Relaxed structures from a DFT study of Si substituting for Ru at the coincidence interface of RuAl(110) with Ti(0001)

They can include metastable forms and reference structures, such as a clean host or a free molecule. Learned potentials proposed many of the starting structures, and made any amorphous part.

A periodic cell (Al60Ru59SiTi72), relaxed in r2SCAN with the first 38 atoms held:
192
Lattice="8.9482 4.2182 0 -2.9827 12.6547 0 -0.1492 -0.9537 22.2344" pbc="T T T"
Ti 2.856 1.254 19.24
Ti 2.778 13.701 19.25
Ti -0.05 1.439 19.283
Ti -1.22 3.969 19.327
Ti 4.975 8.47 19.323
Ti 6.72 10.925 19.283
Ti 3.974 11.203 19.319
Ti 5.659 13.474 19.33
Ti 6.041 5.853 19.366
Ti 3.259 6.085 19.406
Ti 0.498 6.358 19.377
Ti 2.273 8.807 19.404
Ti -0.477 9.043 19.405
Ti 7.348 3.346 19.546
Ti 4.458 3.516 19.536
Ti 1.592 3.727 19.467
Ti 1.17 11.446 19.471
Ti -1.696 11.624 19.53
Ru 5.856 7.551 21.419
Ru 5.816 11.782 21.43
Ru -0.094 3.385 21.458
Ru 2.894 3.369 21.535
Ru -0.136 7.584 21.454
Ru 2.866 7.565 21.456
Ru -0.166 11.747 21.544
Ru 2.815 11.728 21.479
Ru -0.139 -0.886 21.566
Ru 5.859 3.344 21.566
Al 1.38 1.241 21.705
Al 4.337 1.221 21.696
Al -1.605 5.46 21.748
Al 4.301 13.88 21.736
Al 4.407 5.44 21.793
Al 7.379 5.45 21.752
Al 1.424 5.458 21.792
Al -1.681 9.682 21.786
Al 1.304 9.677 21.804
Al 4.324 9.673 21.759
Ru 0.034 2.195 1.524
Ru 3.001 2.186 1.505
Al 1.52 4.297 1.518
Al 4.498 4.292 1.54
Al 7.476 4.293 1.547
Ru 0.022 6.4 1.541
Al -1.486 8.508 1.497
Al 1.504 8.51 1.506
Al 4.502 8.514 1.496
Al 7.492 8.516 1.495
Ru 2.997 10.617 1.547
Ru 5.989 10.618 1.528
Al -1.483 12.731 1.54
Al 1.497 12.725 1.518
Al 4.477 12.723 1.496
Ru 2.982 14.83 1.511
Ru 5.957 14.829 1.535
Ru 3.02 6.403 1.562
Ru 6.008 6.41 1.551
Ru -0.004 10.616 1.555
Ru 0.013 0.074 3.635
Al 4.481 2.181 3.648
Ru 0.022 4.296 3.626
Ru 3 4.29 3.638
Ru 5.978 4.294 3.635
Ru 0.007 8.5 3.619
Ru 2.999 8.507 3.614
Ru 5.992 8.509 3.614
Al 4.507 10.613 3.646
Ru 0.009 12.728 3.631
Ru 2.989 12.721 3.619
Ru 5.975 12.722 3.614
Al 4.462 14.833 3.635
Al 1.512 2.184 3.654
Al -1.474 6.399 3.673
Al 1.508 6.401 3.677
Al 4.497 6.401 3.676
Al 7.488 6.403 3.665
Al -1.49 10.614 3.651
Al 1.495 10.611 3.655
Al 1.515 4.296 5.741
Al 4.492 4.291 5.75
Al 7.459 4.297 5.742
Al -1.485 8.511 5.74
Al 1.494 8.514 5.729
Al 4.494 8.507 5.717
Al 7.485 8.519 5.728
Ru -0.001 10.613 5.747
Ru 3.022 10.614 5.72
Al 1.486 12.72 5.732
Al 4.485 12.727 5.721
Ru 5.944 14.837 5.716
Ru 0.019 2.184 5.768
Ru 2.993 2.166 5.77
Ru 0.015 6.424 5.792
Ru 2.998 6.406 5.78
Ru 5.984 6.407 5.766
Ru 5.98 10.622 5.779
Al -1.485 12.724 5.75
Ru 2.987 14.834 5.752
Al -1.581 10.609 7.746
Al 1.568 10.616 7.724
Al 4.479 2.181 7.843
Ru 5.979 8.525 7.837
Ru 2.978 12.725 7.835
Al 4.482 14.833 7.845
Ru -0.008 0.068 7.881
Al 1.517 2.171 7.852
Ru 0.033 4.303 7.86
Ru 3.013 4.294 7.881
Ru 5.99 4.292 7.892
Al -1.472 6.413 7.903
Al 1.499 6.405 7.896
Al 4.501 6.398 7.881
Al 7.472 6.412 7.86
Ru 2.984 8.505 7.851
Al 4.451 10.615 7.888
Ru -0.015 12.628 7.942
Ru 5.959 12.719 7.873
Ru -0.002 8.594 7.951
Al 4.492 8.484 9.837
Al 7.508 8.513 9.838
Al 4.409 12.702 9.844
Al 1.537 12.847 9.838
Al 1.559 4.284 9.886
Al 4.525 4.289 9.929
Al -1.574 8.394 9.914
Al 1.558 8.374 9.889
Si 0.007 10.572 9.864
Al -1.586 12.804 9.903
Al 7.476 4.315 9.952
Ru 0.027 2.234 10.067
Ru 3.002 2.168 10.062
Ru 6.017 6.447 10.098
Ru 3.02 14.848 10.071
Ru 6.029 14.795 10.106
Ru 0.009 6.383 10.198
Ru 3.045 6.385 10.161
Ru 2.685 10.612 10.189
Ru 5.867 10.561 10.183
Ti 4.449 2.025 12.096
Ti 1.535 2.171 12.089
Ti 7.575 6.584 12.106
Ti 4.381 14.525 12.098
Ti 4.716 6.765 12.19
Ti 6.356 9.163 12.232
Ti -1.741 10.061 12.217
Ti 5.495 11.939 12.249
Ti 2.741 12.193 12.241
Ti -0.065 12.29 12.181
Ti 0.245 4.717 12.293
Ti 1.949 7.003 12.349
Ti 3.636 9.452 12.268
Ti 0.951 9.695 12.31
Ti -0.01 -0.081 12.383
Ti 6.023 4.302 12.403
Ti 3.109 4.494 12.368
Ti -0.804 7.266 12.357
Ti 2.933 1.262 14.466
Ti 0.067 1.544 14.548
Ti 1.138 11.354 14.543
Ti 5.608 13.502 14.524
Ti 2.812 13.751 14.501
Ti 1.705 3.81 14.623
Ti -1.127 4.05 14.589
Ti 6.198 5.958 14.575
Ti 3.395 6.137 14.628
Ti 5.016 8.463 14.599
Ti 2.232 8.717 14.634
Ti -0.567 8.97 14.592
Ti 6.695 10.822 14.611
Ti 3.925 11.099 14.564
Ti -1.632 11.609 14.593
Ti 7.422 3.382 14.651
Ti 4.539 3.593 14.652
Ti 0.582 6.362 14.663
Ti 4.34 1.958 16.974
Ti 1.489 2.178 16.982
Ti 7.597 6.617 16.993
Ti 4.808 6.862 17.03
Ti -0.775 7.394 17.021
Ti 6.481 9.251 17.024
Ti 3.694 9.513 17.012
Ti 0.893 9.747 17.032
Ti -1.913 9.956 17.021
Ti 5.341 11.861 16.974
Ti 2.521 12.052 17.007
Ti -0.278 12.255 17.044
Ti 4.214 14.394 17
Ti -0.12 -0.189 17.098
Ti 5.986 4.254 17.116
Ti 3.152 4.497 17.125
Ti 0.346 4.756 17.081
Ti 2.022 7.136 17.074

A periodic cell (Al60Ru59SiTi72), relaxed in r2SCAN with the first 38 atoms held:
192
Lattice="8.9482 4.2182 0 -2.9827 12.6547 0 -0.1492 -0.9537 22.2344" pbc="T T T"
Ti 2.856 1.254 19.24
Ti 2.778 13.701 19.25
Ti -0.05 1.439 19.283
Ti -1.22 3.969 19.327
Ti 4.975 8.47 19.323
Ti 6.72 10.925 19.283
Ti 3.974 11.203 19.319
Ti 5.659 13.474 19.33
Ti 6.041 5.853 19.366
Ti 3.259 6.085 19.406
Ti 0.498 6.358 19.377
Ti 2.273 8.807 19.404
Ti -0.477 9.043 19.405
Ti 7.348 3.346 19.546
Ti 4.458 3.516 19.536
Ti 1.592 3.727 19.467
Ti 1.17 11.446 19.471
Ti -1.696 11.624 19.53
Ru 5.856 7.551 21.419
Ru 5.816 11.782 21.43
Ru -0.094 3.385 21.458
Ru 2.894 3.369 21.535
Ru -0.136 7.584 21.454
Ru 2.866 7.565 21.456
Ru -0.166 11.747 21.544
Ru 2.815 11.728 21.479
Ru -0.139 -0.886 21.566
Ru 5.859 3.344 21.566
Al 1.38 1.241 21.705
Al 4.337 1.221 21.696
Al -1.605 5.46 21.748
Al 4.301 13.88 21.736
Al 4.407 5.44 21.793
Al 7.379 5.45 21.752
Al 1.424 5.458 21.792
Al -1.681 9.682 21.786
Al 1.304 9.677 21.804
Al 4.324 9.673 21.759
Ru 0.035 2.199 1.522
Ru 3 2.189 1.5
Al 1.52 4.301 1.516
Al 4.505 4.295 1.539
Al 7.479 4.296 1.547
Ru 0.025 6.405 1.541
Ru 6.01 6.413 1.55
Al -1.488 8.51 1.498
Al 1.511 8.514 1.504
Al 4.509 8.517 1.498
Al 7.491 8.52 1.497
Ru 3.003 10.62 1.548
Ru 5.988 10.62 1.532
Al -1.483 12.733 1.541
Al 1.501 12.728 1.516
Al 4.483 12.726 1.493
Ru 2.987 14.832 1.509
Ru 5.961 14.833 1.533
Ru 3.023 6.408 1.563
Ru -0.001 10.618 1.558
Ru 0.015 0.082 3.638
Al 1.515 2.19 3.649
Al 4.475 2.187 3.624
Ru 0.026 4.299 3.626
Ru 3.004 4.303 3.629
Ru 5.987 4.298 3.637
Ru 0.016 8.51 3.613
Ru 3.01 8.512 3.616
Ru 5.994 8.522 3.62
Ru 0.013 12.728 3.627
Ru 2.999 12.729 3.616
Ru 5.976 12.723 3.616
Al 4.485 14.839 3.638
Al -1.469 6.406 3.672
Al 1.511 6.407 3.673
Al 4.51 6.41 3.676
Al 7.488 6.41 3.667
Al -1.49 10.618 3.654
Al 1.522 10.618 3.652
Al 4.495 10.621 3.673
Ru 2.999 2.191 5.749
Al 1.523 4.302 5.737
Al 4.492 4.31 5.742
Al -1.476 8.522 5.726
Al 1.511 8.516 5.72
Al 4.502 8.528 5.726
Al 7.49 8.524 5.729
Ru 0.043 10.625 5.723
Al -1.489 12.73 5.745
Al 1.509 12.738 5.722
Al 4.481 12.738 5.73
Ru 5.974 14.841 5.744
Ru 2.973 14.852 5.706
Ru 0.023 2.176 5.773
Al 7.478 4.3 5.761
Ru 0.025 6.415 5.782
Ru 3.006 6.419 5.772
Ru 5.992 6.414 5.775
Ru 3 10.628 5.778
Ru 5.987 10.648 5.786
Al -1.405 10.621 7.731
Al 4.397 14.838 7.732
Al 1.516 2.187 7.84
Al 4.495 2.196 7.825
Ru 2.99 8.536 7.849
Ru 6.002 8.53 7.841
Ru 0.009 12.733 7.846
Ru 0.05 4.305 7.856
Ru 3.027 4.313 7.881
Ru 5.981 4.304 7.895
Al -1.473 6.414 7.889
Al 1.528 6.414 7.899
Al 4.495 6.428 7.878
Al 7.502 6.398 7.856
Ru 0.01 8.519 7.866
Al 1.48 10.626 7.894
Al 4.491 10.639 7.897
Ru 2.982 12.733 7.863
Ru 5.968 12.81 7.908
Ru 0.006 -0.031 7.982
Al 4.527 8.533 9.825
Al 7.545 8.504 9.837
Al 1.581 4.305 9.894
Al 7.391 4.39 9.949
Al -1.48 8.405 9.868
Al 1.488 8.508 9.883
Al 1.444 12.728 9.856
Al 4.417 12.659 9.885
Al -1.4 12.854 9.881
Si 5.97 14.859 9.856
Al 4.524 4.351 9.953
Ru 0.059 2.197 10.06
Ru 3.049 2.228 10.05
Ru 6.02 6.489 10.08
Ru 3.049 14.818 10.053
Ru 0.044 6.36 10.199
Ru 3.038 6.479 10.152
Ru -0.241 10.591 10.187
Ru 2.901 10.61 10.195
Ru 5.971 10.609 10.181
Ti 4.466 2.038 12.061
Ti 1.548 2.196 12.084
Ti 7.587 6.548 12.095
Ti 4.351 14.489 12.111
Ti 4.7 6.74 12.156
Ti 6.367 9.122 12.232
Ti 3.573 9.361 12.248
Ti -1.85 9.987 12.245
Ti 2.684 12.155 12.234
Ti 0.021 -0.152 12.282
Ti 0.214 4.716 12.289
Ti 1.892 6.996 12.315
Ti -0.846 7.3 12.333
Ti 0.893 9.771 12.321
Ti 5.342 11.716 12.322
Ti -0.123 12.378 12.302
Ti 6.028 4.283 12.406
Ti 3.112 4.494 12.388
Ti 2.927 1.314 14.506
Ti 0.075 1.482 14.499
Ti 5.559 13.439 14.525
Ti 2.78 13.727 14.496
Ti 7.435 3.37 14.612
Ti 1.679 3.806 14.626
Ti -1.14 4.009 14.591
Ti 6.18 5.948 14.567
Ti 3.366 6.152 14.619
Ti 0.55 6.345 14.641
Ti 5.001 8.471 14.581
Ti 2.195 8.691 14.63
Ti -0.594 8.964 14.596
Ti 6.699 10.795 14.62
Ti 3.856 11.047 14.597
Ti 1.105 11.359 14.622
Ti -1.69 11.574 14.601
Ti 4.547 3.594 14.657
Ti 4.337 1.954 16.977
Ti 1.469 2.176 16.984
Ti 7.595 6.602 16.985
Ti 4.805 6.857 17.016
Ti -0.778 7.387 17.026
Ti 6.472 9.24 17.024
Ti 3.677 9.494 17.012
Ti 0.89 9.743 17.046
Ti -1.922 9.944 17.016
Ti 5.333 11.847 16.98
Ti 2.516 12.058 17.015
Ti 4.208 14.391 16.986
Ti -0.126 -0.192 17.082
Ti 5.98 4.249 17.117
Ti 3.15 4.488 17.12
Ti 0.336 4.759 17.082
Ti 2.009 7.123 17.071
Ti -0.295 12.251 17.063

A periodic cell (Al60Ru59SiTi72), relaxed in r2SCAN with the first 38 atoms held:
192
Lattice="8.9482 4.2182 0 -2.9827 12.6547 0 -0.1492 -0.9537 22.2344" pbc="T T T"
Ti 2.856 1.254 19.24
Ti 2.778 13.701 19.25
Ti -0.05 1.439 19.283
Ti -1.22 3.969 19.327
Ti 4.975 8.47 19.323
Ti 6.72 10.925 19.283
Ti 3.974 11.203 19.319
Ti 5.659 13.474 19.33
Ti 6.041 5.853 19.366
Ti 3.259 6.085 19.406
Ti 0.498 6.358 19.377
Ti 2.273 8.807 19.404
Ti -0.477 9.043 19.405
Ti 7.348 3.346 19.546
Ti 4.458 3.516 19.536
Ti 1.592 3.727 19.467
Ti 1.17 11.446 19.471
Ti -1.696 11.624 19.53
Ru 5.856 7.551 21.419
Ru 5.816 11.782 21.43
Ru -0.094 3.385 21.458
Ru 2.894 3.369 21.535
Ru -0.136 7.584 21.454
Ru 2.866 7.565 21.456
Ru -0.166 11.747 21.544
Ru 2.815 11.728 21.479
Ru -0.139 -0.886 21.566
Ru 5.859 3.344 21.566
Al 1.38 1.241 21.705
Al 4.337 1.221 21.696
Al -1.605 5.46 21.748
Al 4.301 13.88 21.736
Al 4.407 5.44 21.793
Al 7.379 5.45 21.752
Al 1.424 5.458 21.792
Al -1.681 9.682 21.786
Al 1.304 9.677 21.804
Al 4.324 9.673 21.759
Ru 0.036 2.184 1.522
Ru 3.004 2.179 1.504
Al 1.514 4.294 1.499
Al 4.527 4.287 1.512
Al 7.48 4.288 1.549
Ru 0.024 6.407 1.54
Ru 6.012 6.408 1.547
Al -1.485 8.508 1.502
Al 1.506 8.51 1.509
Al 4.479 8.514 1.468
Al 7.5 8.516 1.477
Ru 5.985 10.619 1.532
Al -1.479 12.724 1.543
Al 1.493 12.721 1.516
Al 4.487 12.723 1.496
Ru 2.99 14.82 1.515
Ru 5.961 14.83 1.543
Ru 3.021 6.401 1.559
Ru -0.002 10.607 1.565
Ru 2.996 10.621 1.552
Ru 5.956 8.514 3.547
Ru 0.017 0.079 3.647
Al 4.494 2.169 3.648
Ru 0.026 4.291 3.608
Ru 3.041 4.285 3.565
Ru 5.993 4.285 3.635
Ru 0.014 8.489 3.634
Ru 2.994 8.507 3.618
Ru 0.01 12.719 3.634
Ru 2.995 12.719 3.613
Ru 5.984 12.717 3.622
Al 1.514 2.178 3.654
Al -1.465 6.395 3.674
Al 1.511 6.395 3.68
Al 4.502 6.399 3.674
Al 7.491 6.399 3.668
Al -1.486 10.609 3.678
Al 1.498 10.607 3.678
Al 4.486 10.619 3.671
Al 4.486 14.83 3.663
Al 7.362 8.505 5.55
Al 1.643 4.286 5.561
Al 4.48 4.289 5.731
Al -1.454 8.488 5.74
Al 1.496 8.488 5.74
Al 4.514 8.511 5.705
Al -1.499 12.732 5.745
Al 1.506 12.717 5.717
Al 4.474 12.724 5.713
Ru 3 2.173 5.761
Al 7.477 4.297 5.754
Ru 3.005 6.407 5.782
Ru 5.985 6.395 5.768
Ru 0.01 10.603 5.782
Ru 2.994 10.604 5.776
Ru 5.988 10.623 5.777
Ru 2.996 14.839 5.76
Ru 5.979 14.831 5.774
Ru 0.019 2.298 5.863
Ru 0.028 6.264 5.893
Si 0.049 4.249 7.54
Ru 3.059 8.534 7.842
Ru 6.14 8.509 7.832
Ru 0.012 12.676 7.848
Ru 2.978 12.722 7.837
Ru 5.957 12.76 7.834
Ru -0.007 0.067 7.902
Al 1.572 2.069 7.86
Al 4.458 2.167 7.854
Ru 2.863 4.297 7.872
Ru 5.918 4.261 7.882
Al 7.408 6.285 7.867
Al 4.498 6.398 7.876
Al -1.512 6.496 7.908
Al 1.58 6.5 7.927
Ru 0.03 8.501 7.899
Al -1.488 10.61 7.898
Al 1.518 10.599 7.902
Al 4.519 10.628 7.883
Al 4.459 14.846 7.874
Al 4.588 8.502 9.81
Al 4.438 12.733 9.835
Al 4.475 4.304 9.916
Al 7.423 4.278 9.922
Al -1.556 8.525 9.862
Al 1.585 8.534 9.888
Al 7.594 8.51 9.866
Al -1.49 12.708 9.887
Al 1.441 12.723 9.854
Ru 0.04 2.209 10.04
Al 1.554 4.318 9.956
Ru 2.966 2.182 10.055
Ru 6.039 6.441 10.074
Ru 3.04 6.452 10.148
Ru 6.02 10.578 10.142
Ru 2.943 14.807 10.087
Ru 0.034 6.453 10.222
Ru -0.002 10.577 10.21
Ru 3.024 10.63 10.174
Ru 5.934 14.819 10.158
Ti 4.402 2.029 12.1
Ti 1.505 2.195 12.096
Ti 7.577 6.569 12.112
Ti 4.293 14.494 12.146
Ti 4.729 6.771 12.182
Ti 6.394 9.178 12.226
Ti 3.652 9.416 12.223
Ti 5.421 11.88 12.239
Ti 2.662 12.151 12.225
Ti -0.041 -0.102 12.335
Ti 0.229 4.723 12.314
Ti 1.947 7.018 12.342
Ti -0.778 7.351 12.27
Ti 0.969 9.805 12.336
Ti -1.82 10.035 12.276
Ti -0.148 12.368 12.286
Ti 5.991 4.299 12.386
Ti 3.109 4.505 12.386
Ti 2.898 1.312 14.52
Ti 0.058 1.528 14.524
Ti 5.559 13.468 14.536
Ti 2.757 13.728 14.511
Ti 7.405 3.384 14.635
Ti 1.691 3.822 14.629
Ti -1.141 4.025 14.594
Ti 6.183 5.949 14.567
Ti 3.379 6.154 14.627
Ti 0.546 6.368 14.639
Ti 5.013 8.476 14.585
Ti 2.228 8.716 14.633
Ti -0.571 8.973 14.591
Ti 6.703 10.841 14.576
Ti 3.896 11.082 14.553
Ti 1.104 11.374 14.626
Ti -1.69 11.603 14.63
Ti 4.541 3.598 14.658
Ti 4.337 1.962 16.984
Ti 1.473 2.189 16.992
Ti 7.589 6.616 16.995
Ti 4.806 6.871 17.02
Ti -0.783 7.394 17.015
Ti 6.478 9.261 17.016
Ti 3.684 9.512 17.003
Ti 0.891 9.747 17.048
Ti -1.911 9.958 17.036
Ti 5.338 11.856 16.974
Ti 2.526 12.06 17.013
Ti 4.211 14.404 17.004
Ti -0.127 -0.184 17.092
Ti 5.981 4.26 17.118
Ti 3.152 4.497 17.124
Ti 0.342 4.767 17.083
Ti 2.01 7.135 17.068
Ti -0.288 12.262 17.067

A periodic cell (Al60Ru59SiTi72), relaxed in r2SCAN with the first 38 atoms held:
192
Lattice="8.9482 4.2182 0 -2.9827 12.6547 0 -0.1492 -0.9537 22.2344" pbc="T T T"
Ti 2.856 1.254 19.24
Ti 2.778 13.701 19.25
Ti -0.05 1.439 19.283
Ti -1.22 3.969 19.327
Ti 4.975 8.47 19.323
Ti 6.72 10.925 19.283
Ti 3.974 11.203 19.319
Ti 5.659 13.474 19.33
Ti 6.041 5.853 19.366
Ti 3.259 6.085 19.406
Ti 0.498 6.358 19.377
Ti 2.273 8.807 19.404
Ti -0.477 9.043 19.405
Ti 7.348 3.346 19.546
Ti 4.458 3.516 19.536
Ti 1.592 3.727 19.467
Ti 1.17 11.446 19.471
Ti -1.696 11.624 19.53
Ru 5.856 7.551 21.419
Ru 5.816 11.782 21.43
Ru -0.094 3.385 21.458
Ru 2.894 3.369 21.535
Ru -0.136 7.584 21.454
Ru 2.866 7.565 21.456
Ru -0.166 11.747 21.544
Ru 2.815 11.728 21.479
Ru -0.139 -0.886 21.566
Ru 5.859 3.344 21.566
Al 1.38 1.241 21.705
Al 4.337 1.221 21.696
Al -1.605 5.46 21.748
Al 4.301 13.88 21.736
Al 4.407 5.44 21.793
Al 7.379 5.45 21.752
Al 1.424 5.458 21.792
Al -1.681 9.682 21.786
Al 1.304 9.677 21.804
Al 4.324 9.673 21.759
Ru 0.036 2.198 1.523
Ru 3.006 2.18 1.506
Al 1.525 4.294 1.515
Al 4.497 4.289 1.537
Al 7.487 4.294 1.546
Ru 0.025 6.394 1.54
Ru 6.013 6.404 1.547
Al -1.473 8.51 1.479
Al 1.499 8.511 1.485
Al 4.533 8.514 1.464
Al 7.495 8.516 1.494
Ru 5.99 10.622 1.531
Al -1.481 12.734 1.542
Al 1.501 12.727 1.519
Al 4.457 12.726 1.466
Ru 2.987 14.834 1.515
Ru 5.961 14.831 1.54
Ru 3.024 6.403 1.561
Ru -0.001 10.625 1.562
Ru 2.999 10.617 1.551
Ru 3.043 8.509 3.543
Ru 5.945 12.724 3.546
Ru 0.024 0.071 3.64
Ru 0.029 4.306 3.63
Ru 3.002 4.292 3.634
Ru 5.988 4.289 3.626
Ru 0.017 8.506 3.6
Ru 6.004 8.514 3.613
Ru 0.016 12.713 3.641
Ru 2.99 12.723 3.62
Al 1.519 2.183 3.65
Al 4.487 2.179 3.65
Al -1.464 6.402 3.675
Al 1.511 6.402 3.676
Al 4.513 6.395 3.672
Al 7.496 6.404 3.663
Al -1.48 10.614 3.679
Al 1.502 10.614 3.682
Al 4.497 10.616 3.673
Al 4.479 14.84 3.66
Al -1.602 8.508 5.548
Al 1.643 8.511 5.543
Al 1.504 4.311 5.743
Al 4.512 4.29 5.733
Al 7.464 4.295 5.735
Al 4.476 8.512 5.701
Al 7.507 8.532 5.73
Al -1.46 12.71 5.746
Al 1.489 12.709 5.734
Al 4.514 12.727 5.704
Ru 0.029 2.19 5.761
Ru 3.001 2.18 5.759
Ru 3.009 6.396 5.774
Ru 5.994 6.412 5.76
Ru 3.001 10.624 5.781
Ru 5.989 10.614 5.782
Ru 3 14.83 5.756
Ru 5.983 14.841 5.774
Ru 0.028 6.542 5.893
Ru 0.015 10.476 5.892
Si 0.025 8.508 7.522
Al 1.514 2.182 7.849
Al 4.508 2.173 7.846
Ru 5.94 8.484 7.812
Ru 3.051 12.749 7.816
Ru -0.008 0.096 7.859
Ru 0.031 4.307 7.885
Ru 3.038 4.266 7.859
Ru 5.989 4.292 7.886
Al -1.52 6.303 7.914
Al 1.573 6.302 7.924
Al 4.476 6.392 7.875
Al 7.471 6.408 7.851
Ru 2.848 8.504 7.851
Al 4.493 10.615 7.885
Al -1.526 10.712 7.924
Al 1.561 10.712 7.919
Ru 0.015 12.711 7.883
Ru 6.133 12.731 7.855
Al 4.513 14.845 7.872
Al 4.513 8.503 9.808
Al 7.457 8.453 9.82
Al 4.47 12.718 9.817
Al 1.536 12.778 9.823
Al 1.615 4.247 9.877
Al 4.502 4.295 9.927
Al 7.478 4.289 9.926
Al -1.447 8.495 9.936
Al 1.48 8.501 9.941
Al -1.565 12.771 9.873
Ru 0.023 2.21 10.067
Ru 3.005 2.161 10.062
Ru 3.006 6.449 10.143
Ru 5.995 6.415 10.087
Ru 6.009 10.599 10.147
Ru 2.997 14.828 10.082
Ru 5.989 14.783 10.14
Ru 2.965 10.606 10.154
Ru 0.034 6.267 10.275
Ru 0.004 10.749 10.302
Ti 4.409 2.034 12.094
Ti 1.509 2.201 12.087
Ti 7.565 6.575 12.114
Ti 4.302 14.478 12.14
Ti 0.199 4.742 12.214
Ti 4.714 6.764 12.175
Ti 6.356 9.178 12.217
Ti 3.616 9.4 12.229
Ti 5.41 11.874 12.239
Ti 2.645 12.121 12.223
Ti -0.143 12.331 12.214
Ti -1.837 10.02 12.314
Ti -0.031 -0.114 12.355
Ti 6.002 4.294 12.383
Ti 3.095 4.516 12.367
Ti 1.93 7.007 12.351
Ti -0.818 7.315 12.385
Ti 0.934 9.73 12.373
Ti 2.889 1.292 14.515
Ti 0.048 1.522 14.54
Ti 3.88 11.074 14.548
Ti 5.546 13.454 14.544
Ti 2.751 13.721 14.504
Ti 7.4 3.365 14.633
Ti 4.527 3.588 14.642
Ti 1.674 3.816 14.608
Ti -1.139 4.044 14.575
Ti 6.182 5.947 14.568
Ti 3.383 6.146 14.631
Ti 5.005 8.459 14.587
Ti 2.219 8.699 14.646
Ti -0.583 8.963 14.629
Ti 6.665 10.826 14.605
Ti 1.088 11.371 14.625
Ti -1.685 11.603 14.64
Ti 0.559 6.348 14.655
Ti 4.332 1.959 16.977
Ti 1.473 2.182 16.985
Ti 7.585 6.619 16.991
Ti 4.798 6.863 17.027
Ti -0.785 7.387 17.032
Ti 6.476 9.249 17.019
Ti 3.685 9.51 17.005
Ti -1.917 9.955 17.042
Ti 5.331 11.852 16.98
Ti 2.52 12.058 17.014
Ti 4.206 14.401 17.007
Ti -0.133 -0.187 17.097
Ti 5.976 4.258 17.112
Ti 3.144 4.494 17.118
Ti 0.337 4.757 17.071
Ti 2.008 7.131 17.075
Ti 0.89 9.749 17.052
Ti -0.292 12.263 17.063
